{"compound": "BaCuGe3", "space_group": "I4mm", "system": "point defect Sr_Ba, 1-in-5 replacement", "method": "HSE06", "substitution energy E_sub [eV]": 0.2}
{"compound": "Cu3Au-type TiPt3", "system": "point defect Au_Ti, 1-in-8 replacement", "method": "r²SCAN", "a-axis length [Å]": 3.927, "average distance from the dopant site to its 12 nearest neighbors [Å]": 2.841, "ΔV/V (per-atom volumes) [%]": 0.487}
{"compound": "TeSe3O8", "space_group": "Pm", "method": "MACE-MPA-0+D3(BJ) (machine-learned potential)", "remark": "doubtful: the cell and its end members may not have kept one structure", "enthalpy of mixing ΔH_mix from the Pmc21 end members SeO2 and TeO2 [meV atom⁻¹]": 1.300}
{"compound": "SrRu2GeP", "space_group": "I4mm", "method": "r²SCAN", "mean density of states in a window of roughly ±0.4 eV centred on E_F [states/eV per atom]": 0.436}
{"compound": "Sr4OCl6", "space_group": "P6_3mc", "system": "point defect K_Sr (10-fold site), 1-in-16 replacement", "method": "LDA", "remark": "doubtful: it includes the strain energy of another functional's geometry", "substitution energy E_sub [eV]": 4.7}
{"compound": "Cd2SePo", "space_group": "I-42d", "method": "HISS+SOC", "hole conductivity effective mass (directional harmonic mean) [m₀]": 0.074}
{"compound": "Pd4AuIn3", "space_group": "P4/mmm", "system": "point defect V_In⁰ (site 3 of 3), pure-element reservoirs, 32-atom supercell", "method": "HSE06", "remark": "doubtful: it includes the strain energy of another functional's geometry", "defect formation enthalpy ΔH_f [eV]": 1.5}
{"compound": "KBaHgBi", "space_group": "F-43m", "method": "PBEsol", "mean atomic volume [A^3/atom]": 35}
{"compound": "CaYSc2Se4", "space_group": "P2/m", "system": "Pb substituting for Ca, 1 in 4", "method": "r²SCAN+SOC", "mean density of states in a window of roughly ±0.4 eV centred on E_F [states/eV per atom]": 0.558}
{"compound": "ScNi2Sb", "space_group": "P63/mmc", "system": "(11-20) surface, 10.5 Å film", "method": "SG4", "mean density of states in a window of roughly ±0.2 eV centred on E_F [states/eV per atom]": 0.638}
{"compound": "Y2Co3Rh", "space_group": "R-3m", "method": "MACE-MPA-0 (machine-learned potential)", "remark": "not the ground state", "mean atomic volume [A^3/atom]": 16}
{"compound": "GaAl3As4", "space_group": "R3m", "system": "point defect Sn_Al (site 4 of 6), 1-in-18 replacement", "method": "HSE06", "remark": "doubtful: it includes the strain energy of another functional's geometry", "substitution energy E_sub [eV]": 2.2}
{"compound": "AgHg2I5", "space_group": "P1", "system": "point defect I_i⁰, pure-element reservoirs, 32-atom supercell", "method": "HSE06", "remark": "doubtful: it includes the strain energy of another functional's geometry", "defect formation enthalpy ΔH_f [eV]": 0.9}
{"compound": "Sr2NiO3Cl", "system": "(100) slab, thickness of about 8 Å, with substitution of the outermost Ni by Mn", "method": "PBEsol", "electron affinity (EA) [eV]": 3.7}
{"compound": "Ba5B4O10F2", "space_group": "C2/c", "system": "point defect Si_B (site 2 of 2), 1-in-8 replacement", "method": "HSE12", "computed largest spacing between adjacent energy levels near the Fermi level [eV]": 3.061, "computed gap between the highest occupied and lowest unoccupied levels [eV]": 3.061, "cell spin magnetic moment [μB]": 1, "maximum spin magnetic moment on a single atom [μB]": 0.087}
{"compound": "H4MnPO5F", "space_group": "P-1", "system": "neutral O vacancy (site 2 of 5), 24-atom cell", "method": "r²SCAN+rVV10", "cell spin magnetic moment [μB]": 10, "maximum spin magnetic moment on a single atom [μB]": 4.367}
{"compound": "Ge5Se6", "space_group": "C2/m", "system": "point defect V_Ge⁰ (site 1 of 3), 33 atoms/cell", "method": "HSE06", "mean density of states in a window of roughly ±0.4 eV centred on E_F [states/eV per atom]": 0.343}
{"compound": "CaLa5Au6", "space_group": "Immm", "system": "(001)-oriented surface, 15.7 Å thick film", "method": "MS1", "E_vac − E_F [eV]": 2.7}
{"compound": "Nb4SiBi2", "space_group": "I4/mcm", "method": "rev-vdW-DF2", "computed VBM–CBM gap [eV]": 0.0}
{"compound": "Ge7SiC4", "space_group": "P3m1", "system": "point defect Si_Ge⁰ (site 3 of 7), 36 atoms/cell", "method": "r²SCAN", "mean density of states in a window of roughly ±0.4 eV centred on E_F [states/eV per atom]": 0.162}
{"compound": "Hf5IrNi2", "space_group": "Fmmm", "system": "neutral Ir vacancy, 32-atom cell", "method": "r²SCAN", "mean radial displacement of the defect's first coordination shell (positive outward) [Å]": -0.027, "largest host-atom relaxation distance [Å]": 0.100}
{"compound": "Zr5Sn3Si", "space_group": "P6_3/mcm", "system": "point defect Al_Si, 1-in-4 replacement", "method": "r²SCAN", "mean density of states in a window of roughly ±0.4 eV centred on E_F [states/eV per atom]": 0.575}
{"compound": "CrNi3", "space_group": "P4/mmm", "system": "point defect V_Ni⁰ (next to 12 Ni), 36-atom supercell, Cr-rich conditions", "method": "PBEsol", "defect formation enthalpy ΔH_f [eV]": 1.8}
{"compound": "FePt2Ni8", "system": "(100) slab, thickness: approx. 12 Å, indexing: ordered cell, substitution: Pd for outermost Pt", "method": "r²SCAN", "E_vac − E_F [eV]": 4.4}
{"compound": "Nb2CoIrPb2", "space_group": "P-4m2", "method": "PBEsol", "Voigt–Reuss–Hill shear modulus [GPa]": 59.10, "Young's modulus (Voigt–Reuss–Hill average) [GPa]": 158.3, "enthalpy of mixing ΔH_mix from the F-43m end members NbIrPb and NbCoPb [meV atom⁻¹]": 13.94, "Poisson's ratio (Voigt–Reuss–Hill average)": 0.340, "longitudinal sound velocity v_l (polycrystalline) [km/s]": 4.451, "transverse sound velocity v_t of the polycrystalline aggregate [km/s]": 2.193}
{"compound": "Ca2Pt3PdAl4", "space_group": "P-4m2", "system": "neutral Pd vacancy, 40-atom cell", "method": "HSE06", "mean density of states in a window of roughly ±0.4 eV centred on E_F [states/eV per atom]": 0.361}
{"compound": "Pb2Cd6Se4Te3S", "space_group": "Fmm2", "method": "r²SCAN", "mean atomic volume [A^3/atom]": 33}
{"compound": "TiV2MoN4", "space_group": "P3m1", "method": "LDA", "mean density of states in a window of roughly ±0.4 eV centred on E_F [states/eV per atom]": 0.435}
{"compound": "Ag2CdSiS4", "space_group": "Pmn2_1", "system": "point defect Bi_Si, 1-in-4 replacement", "method": "r²SCAN", "cell spin magnetic moment [μB]": 1, "maximum spin magnetic moment on a single atom [μB]": 0.184}
{"compound": "PrRh3B2", "space_group": "P6/mmm", "method": "BEEF-vdW", "mean density of states in a window of roughly ±0.4 eV centred on E_F [states/eV per atom]": 1.060, "near-E_F spin polarization [%]": 59.42, "maximum spin magnetic moment on a single atom [μB]": 2.011}
{"compound": "Ta3W4", "space_group": "I4/mmm", "system": "(001)-oriented surface, 11.3 Å thick film", "method": "r²SCAN+SOC", "remark": "doubtful: it includes the strain energy of another functional's geometry", "surface energy [J/m²]": 3.4}
{"compound": "MnFe3PtNi3", "space_group": "P4mm", "system": "(110)-oriented surface, 7.3 Å thick film", "method": "r²SCAN", "surface energy [J/m²]": 2.2}